* Ca$_{8}$Sn$_{2}$Te$_{9}$(0001) slab (space group R-3m): r2SCAN work function 3.7 eV
* CeO$_{4}$Th (space group R-3m): r2SCAN energy of formation -3.9 eV/atom
* Al$_{4}$GaN$_{5}$(10-11) slab (space group R3m): r²SCAN+rVV10 (remark: may be polar) surface energy 2.8 J/m2
* KNb$_{3}$O$_{9}$Pd (space group Pnc2), vacant K site: the study of a defect (r²SCAN, against HSE06's band edges, with one trapped carrier's self-interaction removed) defect's formation energy in mid-gap, under the growth that favours it 0.63 eV
* CaMgSe2 (space group R-3m): HSE06 computed band gap 3.4 eV
* Mg$_{2}$GeO$_{4}$ (magnesium orthogermanate) (space group Pnma): derived from a search for surface states (r²SCAN) share of the crystal's semilocal gap that the face keeps 96 %
* ZrNb2C2 (space group R-3m): r2SCAN density 7.29 g/cm³, energy above competing phases 21 meV/atom, cohesive energy 7.49 eV/atom, states at Fermi level 0.26 per eV per atom
* HgO$_{6}$Ta$_{2}$ (space group Pbcn): r2SCAN volume 13 Å³/atom
* O$_{6}$Ra$_{4}$Ti (space group Cmcm): r2SCAN density 8.28 g/cm³, energy above competing phases 45 meV/atom, cohesive energy 5.42 eV/atom
* 2H-chromium disulfide: r²SCAN+rVV10 barrier to sliding 1.82 meV/Å², barrier to sliding, at the harder gap if there are two 1.82 meV/Å²
* BCuS$_{2}$ (space group I-42d): the study of doping limits (r²SCAN, against HSE06's band edges) p-type doping limit above the valence-band top -0.72 eV, n-type doping limit below the conduction-band bottom 1.49 eV
* Br$_{2}$Na$_{5}$PS$_{4}$ (space group Amm2): r²SCAN+rVV10 volume 25 Å³/atom
* Sc$_{5}$Se$_{4}$Te$_{4}$ (space group P1): r²SCAN+rVV10 net moment 0.0 μB/atom
* BeCa$_{3}$O$_{32}$V$_{12}$ (space group Cm): HSE06 volume 14 Å³/atom
* IrLaNi (space group Imma): r2SCAN mean energy of a set of vacancies 1.11 eV
* C$_{8}$Lu$_{6}$Ta$_{3}$ (space group P-31m): r2SCAN density 11.82 g/cm³, energy above competing phases 39 meV/atom, cohesive energy 7.11 eV/atom, states at Fermi level 0.23 per eV per atom
* BrCd$_{2}$PSSeZn$_{2}$ (space group P222$_{1}$): HSE06 computed band gap 2.0 eV
* Hg$_{5}$K$_{9}$Te$_{5}$Tl (space group I-4): r²SCAN+rVV10 density 5.35 g/cm³, energy above competing phases 17 meV/atom, cohesive energy 2.18 eV/atom
* K4Li2MgSiAs4 (space group I-42m): r²SCAN+rVV10 volume 24 Å³/atom
* CHfZr (space group P3m1): r2SCAN volume 17 Å³/atom
* BSe (boron monoselenide) (space group R-3m), start: r²SCAN: GW (G0W0@r²SCAN) computed band gap 3.0 eV
* AlCu$_{2}$Er$_{6}$ (space group Immm): r2SCAN mean energy of a set of vacancies 1.50 eV
* Mo$_{2}$O$_{11}$V$_{2}$ (space group P1): HSE06 computed band gap 2.7 eV
* Al$_{4}$BeC$_{9}$Mg$_{3}$Si$_{4}$ (space group Cmcm): LDA binding energy of a hydrogen-like donor 11.7 meV, orbital radius of a hydrogen-like donor 28.3 Å, static permittivity that screens a point charge 22.0
* SmPt3Ge (space group P4/nmm): r2SCAN bulk modulus 165 GPa
* NiPSe(100) slab (space group Pbcn), slab: large: the study of adsorption in HSE06 (starting from r²SCAN+rVV10's structures) adsorption energy of CO by HSE06 0.03 eV
* Br$_{6}$SnV$_{2}$ (space group C2/m): r²SCAN+rVV10 volume 29 Å³/atom
* Fe4CoAs4 (space group Cm): r2SCAN largest atomic moment 2.99 μB, magnetisation 0.92 T, size of the spin polarisation at Fermi level 14 %, lead of parallel spins over the best other order 10.9 meV per magnetic atom
* Ru$_{2}$Si$_{2}$Sm (space group I4/mmm), face: (0 0 1), rich: Si: r2SCAN surface energy of the lowest termination of (001) where Si is richest 1.42 J/m²
* CsZr4O3N3 (space group P21/m): r2SCAN bulk modulus 90 GPa
* Sb$_{2}$TeTh$_{3}$(130) slab (space group Immm): r2SCAN adsorption energy of whole H2 in r2SCAN -0.19 eV
* Bi$_{3}$Ga$_{2}$O$_{9}$Rh (space group P-3): HSE06+D3 volume 14 Å³/atom